crystal & space group & case & method & remark & result \\
\hline
CoNiCu2 & P2/m & - & PBEsol+DMFT & - & max. long-lived d moment (PM state) 1.118 μ_B; maximum equal-time d-shell moment 1.658 μ_B \\
Mn$_3$Ga$_2$Al & Cmmm & (100) facet, 7.6 Å film & PBEsol+DMFT & - & max. long-lived d moment (PM state) 3.459 μ_B; maximum equal-time d-shell moment 3.612 μ_B \\
Zr3Nb2MoN6 & P-6m2 & - & PBEsol+DMFT & - & max. long-lived d moment (PM state) 0.139 μ_B; maximum equal-time d-shell moment 1.679 μ_B \\
Co$_7$Cu & Fm$\bar{3}$m & silver on the copper site, 1 in 4 & PBEsol+DMFT & - & max. long-lived d moment (PM state) 0.863 μ_B; maximum equal-time d-shell moment 1.628 μ_B \\
Hf$_4$FeZn & P4/mmm & - & PBEsol+DMFT & - & max. long-lived d moment (PM state) 0.340 μ_B; maximum equal-time d-shell moment 1.690 μ_B; QP mass enhancement 1.169 \\
Pd$_2$MnTe$_4$ & I4$_1$/amd & selenium on the tellurium site, 1 in 16 & PBEsol+DMFT & - & max. long-lived d moment (PM state) 3.545 μ_B; maximum equal-time d-shell moment 3.712 μ_B \\
FeAuSb$_4$ & P2$_1$/c & palladium on the gold site, 1 in 4 & PBEsol+DMFT & - & max. long-lived d moment (PM state) 0.358 μ_B; maximum equal-time d-shell moment 1.712 μ_B \\
Rb2MnSe2 & Ibam & - & PBEsol+DMFT & not the ground state & max. long-lived d moment (PM state) 4.791 μ_B; maximum equal-time d-shell moment 4.813 μ_B \\